Simulation summary

Within PBE+D3, tetragonal CsO2 is found to have an O spin moment of 0.32 μ_B.

Within HSEsol, CaC2-type KO2 is found to have an O spin moment of 0.30 μ_B.